DFT results

We ran PBE on VFeB3 in Cmcm and found that its net magnetic moment μ is 0.00 μ_B/atom.